First-principles data

Calculations on Ru2VZr in P4/mmm, no. 123 with vdW-DF yield a mean density of states in a window of roughly ±0.4 eV centred on E_F of 1.163 states/eV per atom, a spin polarisation of the electronic states near the Fermi level of 46.32 % and a maximum site-projected spin moment of 0.856 μ_B.
Calculations on PdPtSi4Zr4 in C2/m, no. 12 with r2SCAN yield a mean density of states in a window of roughly ±0.4 eV centred on E_F of 0.532 states/eV per atom, a Γ-point frequency of the computational cell's topmost phonon branch of 443.5 1/cm and an E_mix (ref. Zr2PtSi2 and Zr2PdSi2, both Immm) of -1.298 meV per atom.
Calculations on GePt10Sn in P-1, no. 2 with r2SCAN yield a mean density of states in a window of roughly ±0.4 eV centred on E_F of 0.763 states/eV per atom, a Γ-point frequency of the computational cell's topmost phonon branch of 194.6 1/cm and an E_mix (ref. Pt5Ge and Pt5Sn, both C2/m) of 16.52 meV per atom.
With HSEsol, we obtain for HfN3TiW in P-3m1, no. 164 (keeping the HfZrTiN3 lattice) a mean density of states in a window of roughly ±0.4 eV centred on E_F of 0.390 states/eV per atom.
With PBEsol, we obtain for AgCuHf2 in Cmm2, no. 35 a mean density of states in a window of roughly ±0.4 eV centred on E_F of 0.512 states/eV per atom, a Γ-point frequency of the computational cell's topmost phonon branch of 173.5 1/cm and an E_mix (ref. HfCu and HfAg, both P4/nmm) of 15.71 meV per atom.
Calculations on AlC4MoTi6 in P-6m2, no. 187 with PBEsol yield a mean density of states in a window of roughly ±0.4 eV centred on E_F of 0.482 states/eV per atom.
Calculations on Sc2MnFeAu8 in I4/mmm with PBEsol+SOC yield a mean density of states in a window of roughly ±0.4 eV centred on E_F of 0.556 states/eV per atom, a maximum site-projected spin moment of 3.916 μ_B and a max. abs. orbital moment on a single atom of 0.019 μ_B.
With r²SCAN-L, we obtain for Si4Ta4TiZr3 in I4mm, no. 107 a mean density of states in a window of roughly ±0.4 eV centred on E_F of 0.463 states/eV per atom and an E_mix (ref. ZrTaSi and TiTaSi, both P4/nmm) of 12.42 meV per atom.
Calculations on SrYAl4 in F-43m with r2SCAN yield a mean density of states in a window of roughly ±0.4 eV centred on E_F of 0.500 states/eV per atom.
With SOGGA, we obtain for Ag4AlIn3Mg2Sr2 in Cm, no. 8 a mean density of states in a window of roughly ±0.4 eV centred on E_F of 0.416 states/eV per atom and an E_mix (ref. SrMgAg2In2 and SrMgAg2Al2, both P-3m1) of 2.329 meV per atom.
Calculations on In5GaS8 in I-4 (+2% uniaxial strain along [110], other dimensions held) with HSE06 yield a mean density of states in a window of roughly ±0.4 eV centred on E_F of 0.230 states/eV per atom, a strain energy per atom of 2.480 meV per atom and an axial stress under uniaxial loading (tensile positive) of 1.600 GPa.
With optB88-vdW, we obtain for Au3Ti in R-3m, no. 166 a mean density of states in a window of roughly ±0.4 eV centred on E_F of 1.191 states/eV per atom, a spin polarisation of the electronic states near the Fermi level of 47.85 % and a maximum site-projected spin moment of 1.328 μ_B.
Calculations on AlCuPt2 in P4/mmm, no. 123 with r²SCAN+SOC yield a mean density of states in a window of roughly ±0.4 eV centred on E_F of 0.214 states/eV per atom.
Calculations on AlCu4GaS6 in Cm, no. 8 (biaxial ε_∥ = +2.4%, (001) plane) with r2SCAN yield a mean density of states in a window of roughly ±0.4 eV centred on E_F of 0.536 states/eV per atom, a strain energy per atom of 9.872 meV per atom and an average in-plane stress (tensile positive) of 3.588 GPa.
Calculations on GeSeY2 in R-3m, no. 166 with SOGGA yield a mean density of states in a window of roughly ±0.4 eV centred on E_F of 0.284 states/eV per atom.
Calculations on Ti5W2Zn4Zr in I4/mmm, no. 139 with LDA yield a mean density of states in a window of roughly ±0.4 eV centred on E_F of 0.900 states/eV per atom.
With OFR2, we obtain for CuPt3 in P4/mmm, no. 123 a mean density of states in a window of roughly ±0.4 eV centred on E_F of 1.217 states/eV per atom.
Calculations on BPd2 in Pnnm, no. 58 with r²SCAN+SOC yield a mean density of states in a window of roughly ±0.4 eV centred on E_F of 0.258 states/eV per atom.
With PBEsol, we obtain for Nb11Ni in Immm, no. 71 a mean density of states in a window of roughly ±0.4 eV centred on E_F of 1.078 states/eV per atom, a polycrystalline shear modulus in the Voigt-Reuss-Hill approximation of 37.09 GPa, an E_Hill of 104.3 GPa, a Hill-averaged Poisson ratio of 0.406, a polycrystalline longitudinal sound velocity of 5.144 km/s and a S-wave velocity of the polycrystalline material of 2.048 km/s.
With r²SCAN+SOC, we obtain for Al2Ir6Zn3Zr in Immm, no. 71 a mean density of states in a window of roughly ±0.4 eV centred on E_F of 0.233 states/eV per atom.
With r2SCAN, we obtain for Y2Zn2NiPtGe4 in C222 a mean density of states in a window of roughly ±0.4 eV centred on E_F of 0.219 states/eV per atom, a Γ-point frequency of the computational cell's topmost phonon branch of 275.8 1/cm and an E_mix (ref. YZnNiGe2 and YZnPtGe2, both I-4m2) of -5.061 meV per atom.
Calculations on alpha-titanium tribromide with rVV10 yield a mean density of states in a window of roughly ±0.4 eV centred on E_F of 0.727 states/eV per atom, a spin polarisation of the electronic states near the Fermi level of 95.37 %, a Γ-point frequency of the computational cell's topmost phonon branch of 281.4 1/cm and a maximum site-projected spin moment of 0.875 μ_B.
With PBEsol, we obtain for LaZnAl in Imm2 a mean density of states in a window of roughly ±0.4 eV centred on E_F of 0.609 states/eV per atom, a Drude plasma energy ħω_p averaged over directions of 2.437 eV and a directionally averaged resistivity–mean free path product of 31.11 10⁻¹⁶ Ω m².
With r²SCAN-L, we obtain for GePt3Se4Te4 in Cm, no. 8 a mean density of states in a window of roughly ±0.4 eV centred on E_F of 0.330 states/eV per atom.